Calculated properties

At the one-shot HSE06 on r2SCAN+rVV10 orbitals and geometries level, a free-standing (101) film of 6 cation layers cut from rutile (P42/mnm) TiO2 (2×1 cell, with 1 × (3 O replaced by 2 N) on each face per 50 Å² cell) (remark: not checked against measurements; these methods wrongly put other TiO2 phases below rutile) shows an energy relative to the bulk rutile (P42/mnm) phase and free NH$_3$ and H$_2$O at 0 K of 506.5 meV per cation.